{"formula": "amorphous SiO2 slab bearing 4.1 OH per square nanometer of surface", "case": "band of the rock of CH3 bonded to Si (the highest in wavenumber of 3 such; 2 modes per cell) at the reacting site before the step O-H* + O-SiMe2(NMe2)* → (O)2SiMe2* + HNMe2 (earlier: SiMe2(NMe2)2 binds at O-H and loses NMe2 as HNMe2), 1.5 nm² cell", "xc": "r2SCAN+rVV10", "remark": "one small patch, and a learned potential made the glass", "proportion of the band due to the named motion [%]": 75}